{"compound": "Ir3Pt4W", "space_group": "I4/mmm", "method": "HSE12s", "density of states within about 0.2 eV of the Fermi level [states/eV per atom]": 0.724}